Formula & Space group & Method & Result & experiment \\
\hline
tetragonal Cu2ZnSiTe4 & I-4 & r²SCAN & density 5.70 g/cm³; energy above competing phases 9 meV/atom; cohesive energy 3.11 eV/atom & Cu2ZnSiTe4 (stannite, I-42m): density 5.77 g/cm³ (300 K, X-ray) \\
orthorhombic La2SnS5 & Pbam & HSE & calculated band gap 0.58 eV & - \\
hexagonal Ti7Ni3 & P63mc & r²SCAN+DMFT at 600 K with a fixed double counting & magnetic ions' share of the states at the poorer edge of the gap by DMFT, taken as 0 if there is no gap or a wide band sets it 0.00 % & - \\
RbGeBr3 & Pna21 & r²SCAN+rVV10 & net magnetic moment 0.00 μB per atom & - \\